Simulation summary

At the r2SCAN meta-GGA level, Nb substituting for V (14-fold site) in V5B2Si in I4/mcm (10% Nb) shows a density of states within about 0.4 eV of the Fermi level of 0.461 states/eV per atom.